{"compound": "diamond cubic Si", "system": "Ge(Si)-Siᵢ complex, charge +1, spin 1/2, about Cs symmetry, nucleus: Si with 4 Si at 2.35 to 2.37 Å, 4.48 Å from the atom with the most spin, mean of 2 alike", "method": "r²SCAN on HSE06 geometries", "remark": "this charge is never the stable one; the isotropic part lacks core polarization", "isotropic ²⁹Si hyperfine coupling a [MHz]": -62.7, "axial ²⁹Si hyperfine coupling b (A∥ = a + 2b) [MHz]": -2.29}